DFT results

HSE06+D3(BJ) gives monoclinic CdHgSb4S8 [No. 12] a mean electron effective mass of 0.29 electron masses.
r²SCAN gives AgIn2AsS2 [I-4m2] (at 4 GPa) a calculated band gap of 0.37 eV.
PET-OMAD-S (machine-learned potential) gives MgGeN2 [R-3m] (+0.5% uniaxial strain along [11-20]) an energy relative to the unstrained cell of 0.300 meV/atom and a uniaxial stress, positive in tension of 1.984 GPa.
GGA-PBEsol predicts that cubic TiWMoIr [No. 216] has an elastic constant C44 of 121.9 GPa, a Drude plasma energy (mean over directions) of 4.366 eV, a resistivity times mean free path, ρλ (mean over directions) of 10.70 10⁻¹⁶ Ω m², a Poisson's ratio (Hill average) of 0.308, a longitudinal speed of sound in a polycrystal of 5.526 km/s and a transverse speed of sound in a polycrystal of 2.909 km/s.
optB88-vdW predicts that RhCu4 [I4/m] has a density of states within about 0.4 eV of the Fermi level of 0.626 states/eV per atom.
HSE predicts that monoclinic Mg2ZnCd3Se3Te3 [No. 8] has a calculated band gap of 1.50 eV.
optB86b-vdW predicts that orthorhombic CdZnSSe [No. 25] (+2.4% biaxial strain in the (001) plane) has a volume of 24.5 Å³ per atom.
HSE gives rhombohedral LaPdAuZn [No. 160] a bulk modulus of 82 GPa.
LAK predicts that HfIrGa [F-43m] has a density of states within about 0.2 eV of the Fermi level of 1.464 states/eV per atom and a mean Fermi velocity of 2.471 10⁵ m/s.
r²SCAN gives L21 TaNi2Al (on the lattice of TaNi2Ga) a density of states within about 0.2 eV of the Fermi level of 0.536 states/eV per atom, a mean Fermi velocity of 3.778 10⁵ m/s and a largest spin moment on one atom of 0.000 μB.
r²SCAN predicts that triclinic Hg2InAlI4 [No. 1] (+1.5% biaxial strain in the (001) plane) has an energy relative to the unstrained cell of 1.072 meV/atom and a mean in-plane stress, positive in tension of 0.290 GPa.
GGA-PBEsol predicts that monoclinic LiClF2 [No. 12] has a density of 2.558 g/cm³, a mean distance to the nearest neighbour of 1.941 Å, a lattice constant a of 5.731 Å, a lattice constant b of 3.315 Å, a lattice constant c of 5.579 Å and a β of the conventional cell of 100.1 °.
GGA-PBEsol predicts that MoSnO4 [P213] has a calculated band gap of 2.97 eV.
optB86b-vdW+U gives SrAuGe [P-6m2] a volume of 24.7 Å³ per atom.
WC predicts that cubic HfRuIrIn [No. 216] has a volume of 16.5 Å³ per atom.
r²SCAN gives rhombohedral Co2PdSn4 [No. 166] (+2.25% biaxial strain in the (0001) plane) a volume of 19.3 Å³ per atom.
r²SCAN predicts that trigonal AgSnGaF6 [No. 149] (-2% biaxial strain in the (11-20) plane) (remark: without LO-TO splitting) has a highest zone-center phonon frequency of 518 cm⁻¹.
HISS+SOC predicts that tetragonal LaSnC [No. 129] has a volume of 23.8 Å³ per atom.
GGA-PBEsol predicts that tetragonal AuCu2In [No. 123] (remark: without LO-TO splitting) has a highest zone-center phonon frequency of 192 cm⁻¹.
r²SCAN gives hexagonal Hf4InGeN2 [No. 187] a density of states within about 0.2 eV of the Fermi level of 0.360 states/eV per atom.
GGA-PBEsol gives monoclinic AgBi3O6 [No. 10] a lowest optical phonon at the zone centre (negative if imaginary) of 53.65 cm⁻¹.
GGA-PBEsol gives triclinic In2AlGaS4 [No. 1] a hole mass (harmonic mean over directions) of 0.474 m_e, a shear modulus (Hill average) of 21.85 GPa, a Young's modulus (Hill average) of 54.32 GPa, a Poisson's ratio (Hill average) of 0.243 and a longitudinal speed of sound in a polycrystal of 3.968 km/s.
r²SCAN predicts that orthorhombic Y2ScInN4 [No. 65] (at 2 GPa) (remark: without LO-TO splitting) has a highest zone-center phonon frequency of 639 cm⁻¹.
HSE12s gives monoclinic chlorine [No. 14] a calculated smallest direct gap of 3.932 eV.
r2SCAN+D3(BJ) gives orthorhombic LuHgOS [No. 67] a volume of 18.5 Å³ per atom.
r²SCAN gives tetragonal Mg2SnSiN4 [No. 82] a mean electron effective mass of 0.27 electron masses.
GGA-PBEsol predicts that KLaS2 [R-3m] (+3% uniaxial strain along [1-100]) has a static dielectric constant of 13.1.
r²SCAN gives monoclinic Cd2BeZnS3Se [No. 6] a density of 4.557 g/cm³, a mean distance to the nearest neighbour of 2.306 Å, a lattice constant a of 6.896 Å, a lattice constant b of 3.874 Å, a lattice constant c of 6.943 Å and a β of the conventional cell of 111.3 °.
PET-MAD-S 1.6 (machine-learned potential) gives tetragonal LuGe2TaO8 [No. 82] (remark: without LO-TO splitting) a highest zone-center phonon frequency of 798 cm⁻¹.
r²SCAN predicts that monoclinic Sr2Hf3O8 [No. 12] (at 3 GPa) (remark: without LO-TO splitting) has a highest zone-center phonon frequency of 676 cm⁻¹.
GGA-PBEsol gives Tl2CdSnTe3Se [Cm] a volume of 29.2 Å³ per atom.
PET-OMat-S (machine-learned potential) gives Tl3TaTe4 [I-43m] a formation energy of -0.32 eV per atom.